First-principles data

Q: What does WC give for cubic MnCo3 (No. 221) (remark: doubtful)?
A: The DOS near E_F (about ±0.2 eV) is 1.885 states/eV per atom and the Fermi-surface average of v_F is 2.245 10⁵ m/s.